Task: estimate the r²SCAN+rVV10//rev-vdW-DF2 result for atomic Al adsorbed on Al/Rh-terminated RhAl(110) precovered with 4.9 AlCl per nm² (simulation cell of 1.01 nm² in the surface plane) (remark: the same calculation in rev-vdW-DF2 missed its lab check on clean surfaces).
Answer: formation energy (against Al(s)) -0.19 eV and change in adsorption energy from the clean surface (positive if weaker) 0.36 eV